Computed values

Task: estimate the r2SCAN+rVV10 result for the reaction O-H* + O-Sn(NMe2)3* → (O)2Sn(NMe2)2* + HNMe2 (later ligand exchange; following O-H* + Sn(NMe2)4 → O-Sn(NMe2)3* + HNMe2; the grafted Sn is bonded to one O of the surface) on (101)-oriented alpha-cristobalite SiO2 with a silanol number of 4.9 OH/nm2 (all single silanols) (cell area 1.63 nm²) (remark: the saddle covers only a later part of the step; so low a frequency is only rough).
Answer: lower bound on the transition state's imaginary frequency 46 cm-1